Simulation summary

[r2SCAN+rVV10] NiSi (001)/ScAlN2 (010) [wurtzite (10-10)] (remark: this method failed a lab check: work of separation): work of separation (WoS) = 3.79 J m⁻²
[r2SCAN+rVV10] Ag (111)/WN (0001): work of separation (WoS) = 3.70 J m⁻², shortest distance across the interface = 2.91 Å, work function of Ag minus that of WN = -0.769 eV
[r2SCAN+rVV10] Rh (100)/SrMoO4 (001) (remark: this method failed a lab check: work of separation): work of separation (WoS) = 1.11 J m⁻²
[r2SCAN+rVV10] Fm-3m YB12(110) on Fm-3m Cu(100), fit 4: work of separation (WoS) = 3.47 J m⁻², shortest distance across the interface = 2.11 Å, work function of YB12 minus that of Cu = 0.825 eV
[r2SCAN+rVV10] Sb2Te (0001)/Pd (111): work of separation (WoS) = 2.21 J m⁻², shortest distance across the interface = 2.48 Å, work function of Sb2Te minus that of Pd = -1.26 eV
[r2SCAN+rVV10] Hf2S (10-12)/MgWO4 (11-1) (remark: this method failed a lab check: work of separation): work of separation (WoS) = 3.19 J m⁻²
[r2SCAN+rVV10] NaScO2 (10-14)/hexagonal MoTe2 (0001), fit 2: work of separation (WoS) = 0.391 J m⁻², shortest distance across the interface = 3.21 Å, interface dipole = -0.276 eV
[r2SCAN+rVV10] Ho2O3 (110)/ZnTiO3 (10-14): work of separation (WoS) = 1.83 J m⁻², shortest distance across the interface = 1.88 Å, interface dipole = -1.85 eV
[r2SCAN+rVV10] BaNbO3 (111)/Pr (0001): work of separation (WoS) = 2.54 J m⁻², shortest distance across the interface = 2.55 Å, work function of BaNbO3 minus that of Pr = 0.782 eV
[r2SCAN+rVV10] CaP (10-10)/Sr3V2O8 (01-12): work of separation (WoS) = 1.35 J m⁻², shortest distance across the interface = 2.31 Å, interface dipole = 0.757 eV
[r2SCAN+rVV10] Cu2CdSnS4 (103)/ScAl3N4 (010) [wurtzite (11-20)]: work of separation (WoS) = 0.959 J m⁻², shortest distance across the interface = 1.78 Å, interface dipole = 1.31 eV
[r2SCAN+rVV10] SrGa4 (103)/Ag2ZnSnS4 (103) (remark: this method failed a lab check: work of separation): work of separation (WoS) = 1.15 J m⁻²
[r2SCAN+rVV10] Ta3B2 (100)/Cu (110), fit 2: work of separation (WoS) = 4.53 J m⁻², shortest distance across the interface = 2.06 Å, work function of Ta3B2 minus that of Cu = -0.945 eV
[r2SCAN+rVV10] C2/m HgCdO2(100) on P-3m1 SnSe2(0001): work of separation (WoS) = 0.439 J m⁻², shortest distance across the interface = 3.01 Å, interface dipole = -0.0323 eV
[r2SCAN+rVV10] SrAg5 (0001)/SrZnO2 (001) (remark: this method failed a lab check: work of separation): work of separation (WoS) = 1.43 J m⁻²
[r2SCAN+rVV10] Fm-3m Cu(110) on Immm Rb2PtS2(011), fit 2 (remark: this method failed a lab check: work of separation): work of separation (WoS) = 0.877 J m⁻²